* Al3B2P4As (space group Cm, monoclinic), Si-for-Al substitution (next to 1 As and 3 P), 1 in 21: HSE (remark: doubtful: the cell isn't fully relaxed) theoretical largest eigenvalue gap in the neighborhood of the Fermi level 1.156 eV, theoretical electronic gap between occupied and empty levels 0.000 eV